Computed values

1. SiFI adsorbed on Ni-terminated δ-Ni2Si(100) (axes b < a < c): rev-vdW-DF2 (remark: an adsorbate has partly split) net Bader charge on the adsorbate 0.23 e, work function change on adsorption (one adsorbate per 1.05 nm²) 0.17 eV, highest harmonic wavenumber of the adsorbate 826 cm-1
2. 1,3-cyclohexadiene adsorbed on bare Cu(111), coverage 1.14 per nm², intact: r2SCAN+rVV10 net Bader charge on the adsorbate -0.20 e, work function change on adsorption -1.20 eV
3. CH3CHCH adspecies on the Al termination of Al3Ti(110): rev-vdW-DF2 net Bader charge on the adsorbate -1.37 e, work function change on adsorption (one adsorbate per 1.4 nm²) -0.32 eV, highest harmonic wavenumber of the adsorbate 3012 cm-1
4. Mo(CO)5/MoSi2(10-11) (hexagonal phase, Si termination): rev-vdW-DF2 (remark: the surface itself rearranges) net Bader charge on the adsorbate -2.92 e, work function change on adsorption (one adsorbate per 1.78 nm²) 0.05 eV, highest harmonic wavenumber of the adsorbate 2010 cm-1
5. freestanding MoS2 monolayer with adsorbed SiH2I2, coverage 0.72 per nm², intact: r2SCAN+rVV10 net Bader charge on the adsorbate 0.04 e, vacuum level shift on adsorption -0.10 eV
6. SO2 adsorbed on bare monoclinic HfO2(-111), coverage 0.76 per nm², intact: r2SCAN+rVV10 net Bader charge on the adsorbate -0.12 e, vacuum level shift on adsorption 0.19 eV
7. Mo(CO)6 on clean anatase TiO2(101), coverage 0.86 per nm², intact: r2SCAN+rVV10 net Bader charge on the adsorbate 0.00 e, vacuum level shift on adsorption -0.61 eV
8. Rh(C2H4)Cp adsorbed on Si-terminated MnP-type RhSi(011) (axes b < a < c): rev-vdW-DF2 net Bader charge on the adsorbate 0.06 e, work function change on adsorption (one adsorbate per 1.58 nm²) -0.94 eV, highest harmonic wavenumber of the adsorbate 3154 cm-1
9. Cl atom adsorbed on Mo(110) at a N precoverage of 7.1 nm⁻², 1.12 nm² cell: rev-vdW-DF2 (remark: the layer rearranges into a higher form than its reference, and a lower one may exist) net Bader charge on the adsorbate -0.53 e, work function change on adsorption 0.01 eV, highest harmonic wavenumber of the adsorbate 255 cm-1
10. pyrrole adsorbed on bare β-Mo2N(001), coverage 0.69 per nm², intact: r2SCAN+rVV10 (remark: the surface is metastable, as it has a lower form) net Bader charge on the adsorbate -0.91 e, work function change on adsorption -0.43 eV
11. hydrogen adatom on NH-precovered iridium (211) (9.1 × 10¹⁴ NH per cm²), 1.09 nm² cell: rev-vdW-DF2 (remark: the layer rearranges into a higher form than its reference, and a lower one may exist) net Bader charge on the adsorbate -0.15 e, work function change on adsorption -0.03 eV, highest harmonic wavenumber of the adsorbate 1452 cm-1
12. SiH4 on bare (11-20)-oriented 4H-SiC, coverage 0.93 per nm², intact: r2SCAN+rVV10 (remark: at best metastable, as a reacted form is lower in r2SCAN+rVV10) net Bader charge on the adsorbate -0.01 e, vacuum level shift on adsorption -0.60 eV
13. adsorbed AlH(acac) on the cobalt (0001) surface, acac: acetylacetonate: rev-vdW-DF2 net Bader charge on the adsorbate 0.68 e, work function change on adsorption (one adsorbate per 0.85 nm²) -1.55 eV, highest harmonic wavenumber of the adsorbate 3119 cm-1
14. SiCl4 adsorbed at the bare (100) face of cubic TaN, distorted, coverage 0.65 per nm², intact: r2SCAN+rVV10 (remark: partly dissociated, with a bond stretched by over 18%; the thin slab distorts; the surface is metastable, as it has a lower form; at best metastable, as a reacted form is lower in r2SCAN+rVV10) net Bader charge on the adsorbate -1.27 e, work function change on adsorption 0.73 eV
15. atomic H adsorbed on Al/Sc-terminated Al3Sc(111) precovered with 6.9 H per nm², 2.03 nm² cell: rev-vdW-DF2 (remark: the search may have missed a lower arrangement of the layer) net Bader charge on the adsorbate -0.82 e, work function change on adsorption -0.01 eV, highest harmonic wavenumber of the adsorbate 1014 cm-1
16. atomic Br adsorbed on β-Si3N4(0001) with 6.0 NH2 and 6.0 NH per nm², coverage 0.67 per nm²: r2SCAN+rVV10 (remark: a self-trapped state could be lower; the gap nearly closes, so it's sensitive to the cell and method) net Bader charge on the adsorbate -0.71 e, vacuum level shift on adsorption 1.63 eV, magnitude of the adsorbate's Hirshfeld spin moment 0.08 μB